| Crystal | System | Functional | Remark | Apsis of the collision at 1000 eV [Å] | Apsis of the collision at 3000 eV [Å] |
|---|---|---|---|---|---|
| an isolated pair of neutral O and Se atoms | lowest electronic state found, head-on collision, by centre-of-mass energy | scalar-relativistic PBE0 | not checked against measurements | 0.4091 | 0.2636 |